Q: What does r²SCAN give for Y2NiB10 (Pbam, no. 55)?
A: The unscreened free-electron (Drude) plasma energy is 3.26 eV, the smallest principal value of unscreened ħω_p is 2.70 eV, the lowest bulk plasmon energy is 19.52 eV, the solar-weighted absorptance of an optically thick sample is 54 %, the luminous transmittance T_lum for a 10 nm thin film is 35 % and the hyperbolic window width is 0.00 eV.

Task: estimate the r²SCAN result for Sr2Pd4InSi3 (P-4m2, no. 115).
Answer: unscreened free-electron (Drude) plasma energy 4.70 eV, smallest principal value of unscreened ħω_p 3.79 eV, lowest bulk plasmon energy 12.81 eV, localised surface plasmon Q factor (−ε1/ε2) for 633 nm light 0.78, solar-weighted absorptance of an optically thick sample 32 % and luminous transmittance T_lum for a 10 nm thin film 38 %

Q: What does r²SCAN give for Pd4Ag3Zn2 (C2/m, no. 12)?
A: The unscreened free-electron (Drude) plasma energy is 6.40 eV, the smallest principal value of unscreened ħω_p is 5.60 eV, the localised surface plasmon Q factor (−ε1/ε2) for 633 nm light is 0.45, the solar-weighted absorptance of an optically thick sample is 33 %, the luminous transmittance T_lum for a 10 nm thin film is 32 % and the hyperbolic window width is 0.00 eV.

Q: What does r²SCAN give for Ca2IrPt3Si4 (P-4m2)?
A: The unscreened free-electron (Drude) plasma energy is 4.24 eV, the smallest principal value of unscreened ħω_p is 1.80 eV, the lowest bulk plasmon energy is 18.17 eV, the localised surface plasmon Q factor (−ε1/ε2) for 633 nm light is 0.37, the solar-weighted absorptance of an optically thick sample is 40 % and the luminous transmittance T_lum for a 10 nm thin film is 31 %.

Q: What does r²SCAN give for Ti3Ni2Rh (P2/m)?
A: The unscreened free-electron (Drude) plasma energy is 3.66 eV, the smallest principal value of unscreened ħω_p is 3.12 eV, the lowest bulk plasmon energy is 14.12 eV, the solar-weighted absorptance of an optically thick sample is 43 %, the luminous transmittance T_lum for a 10 nm thin film is 27 % and the hyperbolic window width is 0.00 eV.

Task: estimate the r²SCAN result for ZrNiBN (P4/nmm, no. 129).
Answer: unscreened free-electron (Drude) plasma energy 4.04 eV, smallest principal value of unscreened ħω_p 3.87 eV, lowest bulk plasmon energy 9.86 eV, localised surface plasmon Q factor (−ε1/ε2) for 633 nm light 0.06, solar-weighted absorptance of an optically thick sample 50 % and luminous transmittance T_lum for a 10 nm thin film 33 %

Q: What does r²SCAN give for Co2GeAs (P21/c)?
A: The unscreened free-electron (Drude) plasma energy is 2.97 eV, the smallest principal value of unscreened ħω_p is 2.23 eV, the lowest bulk plasmon energy is 20.69 eV, the solar-weighted absorptance of an optically thick sample is 49 %, the luminous transmittance T_lum for a 10 nm thin film is 27 % and the hyperbolic window width is 0.05 eV.

Q: What does r²SCAN give for Ca4Rh7Sb6 (Im-3m, no. 229)?
A: The unscreened free-electron (Drude) plasma energy is 2.28 eV, the lowest bulk plasmon energy is 14.87 eV, the localised surface plasmon Q factor (−ε1/ε2) for 633 nm light is 0.08, the solar-weighted absorptance of an optically thick sample is 44 %, the luminous transmittance T_lum for a 10 nm thin film is 25 % and the average imaginary part of the interband relative permittivity (800–2500 nm) is 35.

Q: What does r²SCAN give for CaAu4In (Cmmm, no. 65)?
A: The unscreened free-electron (Drude) plasma energy is 6.29 eV, the smallest principal value of unscreened ħω_p is 5.55 eV, the lowest bulk plasmon energy is 11.18 eV, the localised surface plasmon Q factor (−ε1/ε2) for 633 nm light is 0.80, the solar-weighted absorptance of an optically thick sample is 28 % and the luminous transmittance T_lum for a 10 nm thin film is 27 %.

Task: estimate the r²SCAN result for Ti5ZnAl2 (I4/mmm, no. 139).
Answer: unscreened free-electron (Drude) plasma energy 3.03 eV, smallest principal value of unscreened ħω_p 2.35 eV, lowest bulk plasmon energy 16.12 eV, localised surface plasmon Q factor (−ε1/ε2) for 633 nm light 0.12, solar-weighted absorptance of an optically thick sample 40 % and luminous transmittance T_lum for a 10 nm thin film 24 %

Task: estimate the r²SCAN result for WNiPd (Cmcm).
Answer: unscreened free-electron (Drude) plasma energy 5.53 eV, smallest principal value of unscreened ħω_p 3.91 eV, lowest bulk plasmon energy 13.82 eV, solar-weighted absorptance of an optically thick sample 39 %, luminous transmittance T_lum for a 10 nm thin film 14 % and hyperbolic window width 0.00 eV

Q: What does r²SCAN give for SrNiCuSi2 (I-4m2, no. 119)?
A: The unscreened free-electron (Drude) plasma energy is 5.45 eV, the smallest principal value of unscreened ħω_p is 5.25 eV, the lowest bulk plasmon energy is 14.81 eV, the localised surface plasmon Q factor (−ε1/ε2) for 633 nm light is 0.02, the solar-weighted absorptance of an optically thick sample is 42 % and the luminous transmittance T_lum for a 10 nm thin film is 47 %.

Task: estimate the r²SCAN result for Y2CuAu3Al4 (P-4m2).
Answer: unscreened free-electron (Drude) plasma energy 5.40 eV, smallest principal value of unscreened ħω_p 4.50 eV, lowest bulk plasmon energy 13.81 eV, localised surface plasmon Q factor (−ε1/ε2) for 633 nm light 0.76, solar-weighted absorptance of an optically thick sample 37 % and luminous transmittance T_lum for a 10 nm thin film 42 %

Q: What does r²SCAN give for Y4Cu3In (R-3m, no. 166)?
A: The unscreened free-electron (Drude) plasma energy is 3.66 eV, the smallest principal value of unscreened ħω_p is 3.60 eV, the lowest bulk plasmon energy is 12.18 eV, the localised surface plasmon Q factor (−ε1/ε2) for 633 nm light is 0.04, the solar-weighted absorptance of an optically thick sample is 46 % and the luminous transmittance T_lum for a 10 nm thin film is 39 %.

Q: What does r²SCAN give for FeCo2Al4 (I4/mmm, no. 139)?
A: The unscreened free-electron (Drude) plasma energy is 3.07 eV, the smallest principal value of unscreened ħω_p is 2.79 eV, the lowest bulk plasmon energy is 18.36 eV, the localised surface plasmon Q factor (−ε1/ε2) for 633 nm light is 0.33, the solar-weighted absorptance of an optically thick sample is 43 % and the luminous transmittance T_lum for a 10 nm thin film is 31 %.

Q: What does r²SCAN give for Rh2CrSb (I4/mmm)?
A: The unscreened free-electron (Drude) plasma energy is 2.51 eV, the lowest bulk plasmon energy is 14.99 eV, the solar-weighted absorptance of an optically thick sample is 42 %, the luminous transmittance T_lum for a 10 nm thin film is 18 %, the hyperbolic window width is 0.00 eV and the average imaginary part of the interband relative permittivity (800–2500 nm) is 37.

Task: estimate the r²SCAN result for Hf7Co2Bi2 (Imm2, no. 44).
Answer: unscreened free-electron (Drude) plasma energy 3.62 eV, smallest principal value of unscreened ħω_p 1.44 eV, lowest bulk plasmon energy 17.77 eV, solar-weighted absorptance of an optically thick sample 46 %, luminous transmittance T_lum for a 10 nm thin film 26 % and hyperbolic window width 0.00 eV

Task: estimate the r²SCAN result for La3Pd4P4 (Immm, no. 71).
Answer: unscreened free-electron (Drude) plasma energy 2.47 eV, smallest principal value of unscreened ħω_p 1.13 eV, solar-weighted absorptance of an optically thick sample 55 %, luminous transmittance T_lum for a 10 nm thin film 35 % and average imaginary part of the interband relative permittivity (800–2500 nm) 23

Task: estimate the r²SCAN result for YPt4In (F-43m, no. 216).
Answer: unscreened free-electron (Drude) plasma energy 3.62 eV, lowest bulk plasmon energy 12.85 eV, solar-weighted absorptance of an optically thick sample 42 %, luminous transmittance T_lum for a 10 nm thin film 14 % and average imaginary part of the interband relative permittivity (800–2500 nm) 38

Q: What does r²SCAN give for CuAgZn6 (Pmm2, no. 25)?
A: The unscreened free-electron (Drude) plasma energy is 8.31 eV, the smallest principal value of unscreened ħω_p is 7.81 eV, the lowest bulk plasmon energy is 11.78 eV, the solar-weighted absorptance of an optically thick sample is 25 %, the luminous transmittance T_lum for a 10 nm thin film is 14 % and the hyperbolic window width is 0.00 eV.

Q: What does r²SCAN give for Ta2Nb5Ir (I4/mmm)?
A: The unscreened free-electron (Drude) plasma energy is 6.08 eV, the smallest principal value of unscreened ħω_p is 4.98 eV, the lowest bulk plasmon energy is 13.93 eV, the localised surface plasmon Q factor (−ε1/ε2) for 633 nm light is 0.24, the solar-weighted absorptance of an optically thick sample is 33 % and the luminous transmittance T_lum for a 10 nm thin film is 16 %.

Task: estimate the r²SCAN result for CaCo2B2 (Fddd, no. 70).
Answer: unscreened free-electron (Drude) plasma energy 2.08 eV, smallest principal value of unscreened ħω_p 1.64 eV, lowest bulk plasmon energy 13.07 eV, localised surface plasmon Q factor (−ε1/ε2) for 633 nm light 0.04, solar-weighted absorptance of an optically thick sample 47 % and luminous transmittance T_lum for a 10 nm thin film 28 %

Task: estimate the r²SCAN result for Ni4Cu2Si7 (C2/m).
Answer: unscreened free-electron (Drude) plasma energy 4.20 eV, smallest principal value of unscreened ħω_p 2.46 eV, lowest bulk plasmon energy 19.18 eV, solar-weighted absorptance of an optically thick sample 44 %, luminous transmittance T_lum for a 10 nm thin film 24 % and hyperbolic window width 0.00 eV

Q: What does r²SCAN give for Ni2S (C2/c)?
A: The unscreened free-electron (Drude) plasma energy is 2.68 eV, the smallest principal value of unscreened ħω_p is 2.10 eV, the lowest bulk plasmon energy is 21.40 eV, the solar-weighted absorptance of an optically thick sample is 46 %, the luminous transmittance T_lum for a 10 nm thin film is 27 % and the hyperbolic window width is 0.00 eV.